## Fe$_{5}$ZnO$_{8}$ [F$\bar{4}$3m, cubic]
vdW-DF-C09 results
remark: doubtful: it includes the strain energy of another functional's geometry
heat of formation: -1.54 eV atom⁻¹

## Co$_{3}$Ni$_{2}$Si$_{10}$ [Immm, orthorhombic]
r2SCAN meta-GGA results
heat of formation: -0.43 eV atom⁻¹

## TiSiCSn [Pmm2]
GGA-PBEsol results
heat of formation: 0.41 eV atom⁻¹

## AlB$_{5}$N$_{6}$ [P$\bar{6}$m2, hexagonal]
PET-OMAD-S (machine-learned potential) results
remark: doubtful: it includes the strain energy of another functional's geometry
heat of formation: -0.80 eV atom⁻¹

## MnCrO$_{4}$, 2D sheet
GGA-PBEsol results
heat of formation: -1.75 eV atom⁻¹

## CuInSSe [Pmm2, orthorhombic]
GGA-PBEsol results
heat of formation: -0.45 eV atom⁻¹

## CoAl2O4 [Fd-3m]
GGA-PBEsol results
heat of formation: -2.45 eV atom⁻¹
expt.: formation enthalpy -1948.9 kJ/mol (298 K)

## TiMoCo$_{6}$ [P4/mmm, tetragonal]
SevenNet-0 (machine-learned potential) results
heat of formation: -0.17 eV atom⁻¹